First-principles data

Task: estimate the DFT (LDA) result for the (010) surface of CdSb (space group Pbca) (4.1 Å film) (remark: doubtful: it includes the strain energy of another functional's geometry).
Answer: E$_{surf}$ 0.46 J m-2

Q: What does r²SCAN+rVV10 give for a (010) slab of VWSi$_{4}$ (space group Cmmm) (11.7 Å slab) (remark: doubtful: it includes the strain energy of another functional's geometry)?
A: The E$_{surf}$ is 2.72 J m-2.

Task: estimate the DFT-PBEsol result for a (001) slab of wolframite NiWO$_{4}$ (4.9 Å slab).
Answer: E$_{surf}$ 1.17 J m-2

Q: What does DFT (LDA) give for a (001) slab of Mg$_{3}$Ru$_{2}$ (space group P4$_{1}$32) (3.5 Å slab) (remark: doubtful: it includes the strain energy of another functional's geometry)?
A: The E$_{surf}$ is 1.79 J m-2.

Task: estimate the DFT (LDA) result for the (001) surface of CoB (space group Pnma) (3.9 Å film).
Answer: E$_{surf}$ 3.72 J m-2

Q: What does DFT-PBEsol give for a (10$\bar{1}$0) slab of fully lithiated graphite (LiC$_{6}$) (7.5 Å slab)?
A: The E$_{surf}$ is 4.05 J m-2.

Task: estimate the optB86b-vdW result for the (100) surface of WMoGe2Si2 (space group C2/m) (8.0 Å film) (remark: doubtful: it includes the strain energy of another functional's geometry).
Answer: E$_{surf}$ 2.08 J m-2

In the lab, Si (Fd-3m) shows a surface energy of 1.23 J/m² ({111} implied).
Task: estimate the SCC-DFTB (tight binding) result for a (001) slab of Si-II (10.5 Å slab) (remark: doubtful).
Answer: E$_{surf}$ 0.58 J m-2

Task: estimate the DFT (LDA) result for the (010) surface of PtPdSi2 (space group Pmn21) (5.5 Å film).
Answer: E$_{surf}$ 1.90 J m-2

Task: estimate the DFT-PBEsol result for a (010) slab of monoclinic NaOH (6.7 Å slab).
Answer: E$_{surf}$ 0.41 J m-2

Task: estimate the DFT (LDA) result for a (010) slab of Sn$_{2}$GeSi (space group Cm) (8.2 Å slab) (remark: doubtful: it includes the strain energy of another functional's geometry).
Answer: E$_{surf}$ 0.71 J m-2

Q: What does EAM (force field) give for a (010) slab of TiMo (space group Cmmm) (6.9 Å slab)?
A: The E$_{surf}$ is 1.76 J m-2.

Q: What does MACE-MPA-0 (machine-learned potential) give for a (110) slab of GeSiO$_{4}$ (space group I4$_{1}$md) (8.6 Å slab)?
A: The E$_{surf}$ is 0.93 J m-2.

Task: estimate the DFT-r2SCAN result for a (001) slab of delta-HfN (4.5 Å slab).
Answer: E$_{surf}$ 1.67 J m-2

Task: estimate the PET-OMAD-S (machine-learned potential) result for the (100) surface of MgAg3 (space group I4/mmm) (6.1 Å film).
Answer: E$_{surf}$ 1.14 J m-2

Q: What does AM05 give for a (10$\bar{1}$0) slab of CoNi (space group R$\bar{3}$m) (4.9 Å slab) (remark: doubtful: it includes the strain energy of another functional's geometry)?
A: The E$_{surf}$ is 3.24 J m-2.

Task: estimate the PW91 result for the Ge3SSeTe(010) surface (space group No. 8) (4.0 Å film).
Answer: E$_{surf}$ 0.16 J m-2

Q: What does MS2 give for a (11$\bar{2}$0) slab of PdSe (space group P6$_{3}$/mmc) (3.9 Å slab) (remark: doubtful: it includes the strain energy of another functional's geometry)?
A: The E$_{surf}$ is 0.49 J m-2.

Q: What does DFT-r2SCAN give for a (100) slab of CoNiSi$_{4}$ (space group C2/m) (12.3 Å slab)?
A: The E$_{surf}$ is 1.51 J m-2.

In the lab, Fe (Im-3m) shows a mean surface energy of 2.17 J/m².
Q: What does MEAM (force field) give for a (111) slab of α-Fe (6.6 Å slab)?
A: The E$_{surf}$ is 2.58 J m-2.

Task: estimate the SevenNet-l3i5 (machine-learned potential) result for a (110) slab of zincblende HgTe (11.6 Å slab).
Answer: E$_{surf}$ 0.09 J m-2

Task: estimate the DFT-PBE result for a (110) slab of rocksalt InN (11.5 Å slab) (remark: doubtful: it includes the strain energy of another functional's geometry).
Answer: E$_{surf}$ 1.43 J m-2

Task: estimate the PET-OMat-S (machine-learned potential) result for the (001) surface of ZrGeSi (space group C2/c) (11.3 Å film).
Answer: E$_{surf}$ 1.40 J m-2

Q: What does DFT-r2SCAN give for a (100) slab of ScPdZn (space group Cmcm) (4.3 Å slab)?
A: The E$_{surf}$ is 1.52 J m-2.